| compound | symmetry | system | functional | remark | result |
|---|---|---|---|---|---|
| W | Im-3m | ordered alloy with Ta on 1 of 16 W sites, neutral W15Ta cell of symmetry Pm-3m, in tension along [100], other stresses relaxed | DFT-PBEsol | not checked against measurements; earlier instabilities weren't tested | ideal tensile strength (first peak of the true stress) 30.2 GPa; engineering tensile strain at the peak stress 15 % |
| Zn_Cu substitutional defect at the Σ5(310)[001] STGB in fcc Cu | - | uniaxial tensile strain along the GB normal at 0 K with fixed transverse dimensions, one zinc atom per 0.20 nm² of GB, bicrystal of 40 sites, 3.6 Å wide at its narrowest, 12 Å between GBs | RPBE | not checked against measurements; usually a few % past an instability | ideal tensile strength (the highest normal stress) 12.9 GPa |